{"compound": "NbRh₃", "space_group": "P6₃/mmc", "method": "DFT-PBEsol", "lattice constant a [Å]": 5.4713, "lattice constant c [Å]": 4.3879}
{"compound": "wz-AlN with Sc on 50% of all cation sites, added plane by plane to adjacent (0001) layers", "system": "stress-free, Al24Sc24N48 cell", "method": "hybrid DFT (HSE06)", "lattice constant a [Å]": 3.305, "lattice constant c [Å]": 5.197}